Computed values

1. tetragonal HfSiO4 (hafnium silicate) (I4_1/amd), Be_{Si} defect: DD-RSH-CAM zero-phonon energy for electron capture at a centre of charge -1 5.85 eV, lattice relaxation energy for electron capture by the -1 charge state 1.70 eV, average phonon energy for electron capture in charge state -1 63 meV, HR factor S, lower limit (e⁻ capture, charge state -1) 26.8, classical electron capture barrier for charge state -1 2.54 eV, luminescence peak if a centre of charge -1 captures an electron radiatively 4.15 eV
2. alpha-cristobalite SiO2 (101) surface carrying 4.9 × 10¹⁴ single silanols/cm², band of the Si-O stretch of O bonded to Si and Zr (mixed with the Zr-O stretch of O bonded to Si and Zr; one mode per cell) at the reacting site after the step Zr-O-H* + HfCl4 → Zr-O-HfCl3* + HCl (earlier: ZrCl4 binds at O-H and loses Cl as HCl, then H2O replaces the grafted group's Cl with OH, releasing HCl (three times)), 1.6 nm² cell: r2SCAN+rVV10 (remark: not checked against measurements; the product may have lower forms) I_IR per cell (E ⊥ surface) 400 km/mol
3. GaN (gallium nitride), Ag_{Ga} defect, charge +1, spin 3/2, about C3v symmetry, nucleus: N with 3 Ga at 1.95 to 1.96 Å and 1 Ag at 2.14 Å, 2.14 Å from the atom with the most spin, mean of 4 alike: r2SCAN on HSE06 geometries ¹⁴N quadrupole coupling constant e²qQ/h 2.18 MHz, Voronoi spin population of the atom 0.464 electrons
4. the reaction Rh(acac)(CO)2* → Rh(acac)(CO)* + CO* on Rh(211) precovered with 7.9 O per nm², 1.78 nm² cell, acac: acetylacetonate: r2SCAN+rVV10//rev-vdW-DF2 (remark: the same calculation in rev-vdW-DF2 missed its lab check on clean surfaces' barriers; the slab's lower magnetic state isn't used) E_TS − E(gas-phase reactant) -1.46 eV
5. HfZrO4 (HZO) (P-1), Mn_{Zr} defect, an ordered alloy: HSE06 (remark: this charge state isn't settled) nearest-neighbor Mn-O distance (charge state +3) 1.66 Å, displacement of Mn from the lattice site in charge state +3 0.61 Å, nearest-neighbor Mn-O distance (charge state +1) 1.84 Å, displacement of Mn from the lattice site in charge state +1 0.39 Å, nearest-neighbor Mn-O distance (charge state 0) 1.84 Å, displacement of Mn from the lattice site in charge state 0 0.29 Å
6. the reaction CH3OH* → CH3* + OH* on Ru(0001) precovered with 2.9 PF3 per nm², 1.02 nm² cell: RPBE//rev-vdW-DF2 (remark: the program warned about an electronic state) E_TS − E_IS, with the adsorbed reactant as initial state 1.89 eV, transition-state energy relative to the separately adsorbed products 2.27 eV, E_TS − E(gas-phase reactant) 1.69 eV, transition-state energy relative to that on the clean surface, both referenced to the gas phase -0.01 eV
7. gallium zinc oxide (amorphous, 2 Ga per 1 Zn), Ga atom (bonded to 4 O; 2.36 Å from the defect) at interstitial H (charge -1; as a hydroxyl; nearest metals Ga at 2.4 Å, Ga at 2.6 Å, Ga at 2.8 Å, Ga at 2.9 Å and Ga at 3.1 Å): LAK on r2SCAN geometries (remark: such values missed their lab check; a learned potential made the glass; metals trap two of the electrons) quadrupole interaction constant C_Q of the ⁷¹Ga nucleus -13.3 MHz
8. P42/nmc-phase Hf0.5Zr0.5O2 whose cation sites are 3.12% Sr and whose O sites are 1.56% vacant, the vacancies compensating the dopant, clamped to the polar phase's (111) plane at +3% biaxial strain, in its own lowest orientation, one quasi-random Zr16Hf15SrO63 cell: PBEsol (remark: the same calculation in r2SCAN+rVV10 missed its lab check; the tetragonal cell is distorted, and is tetragonal only on average) energy relative to the polar orthorhombic Pca2_1 film -6.3 meV per formula unit
9. surface of amorphous InGaZnO4, initially bare, where 3.4 O per nm² are each replaced by 2 F, recoil ejection of GaF from the surface, kick along the outward normal to the group GaF as a whole with ligands that it shared with its neighbours, which has 2 Ga-O, 2 Ga-F and 1 F-Zn bonds to the surface and whose Ga lies 1.52 Å below the highest atom, 1.16 nm² cell at 0 K, one trajectory after a recoil of 14.89 eV, the departing fragment being the kicked atoms with any ligands that hung on them, less any that have broken away: r2SCAN molecular dynamics (remark: a learned potential made the glass) E_⊥ of the departing fragment at 130.69 fs 0.46 eV
10. interstitial Rh in borosilicate glass at 4 B : 15 Si, mean over cells' lowest sites: HSE06 on r2SCAN geometries (remark: not checked against measurements; the glass is a bond-switching model) trap level E_t − E_v (2+/+) 1.31 eV, trap level E_t − E_v (+/0) 4.25 eV, trap level E_t − E_v (0/−) 5.33 eV
11. otherwise Cl-terminated Ge(001)-(2×1), reaction H2O(g) → OH* + H* (dissociative adsorption) at the two atoms of one dimer (bare Ge and bare Ge), 2.56 nm² cell: r2SCAN+rVV10 (remark: not checked against measurements) E_ads of the unreacted molecule (negative = bound) -1.17 eV, reaction energy from separated reactants to product -1.43 eV
12. hexagonal WC (tungsten carbide) (P-6m2), Cl_{i} defect, most stable site, Cl takes a site of C and pushes that atom out, Cl next to 6 W and 9 C, host C displaced off the lattice sites, Cl taken from HCl with release of H2: r2SCAN (remark: not checked against measurements; the small cell strains the interstitial, raising its energy) solution energy without ZPE correction 9.54 eV, E_sol (with ZPE) 9.57 eV